DFT results

PET-OMat-S (machine-learned potential) predicts that MgCo$_{6}$GaC$_{2}$ (Fm$\bar{3}$m, cubic) has a lowest optical phonon at the zone centre (negative if imaginary) of 86.41 cm⁻¹.
HSE03 gives La$_{6}$C$_{2}$SnSb (Fm$\bar{3}$m, cubic) a lowest optical phonon at the zone centre (negative if imaginary) of 34.96 cm⁻¹.